Simulation summary

[r2SCAN meta-GGA] PdIn2, (111) film, about 7 Å thick, with Cd for the outermost In (remark: doubtful): density of states within about 0.2 eV of the Fermi level = 0.455 states/eV per atom
[DFT (PBEsol)] LaPtPdGa2 [Cmme, no. 67], Au_Pt defect, substitution level 1/6: substitution energy = 0.75 eV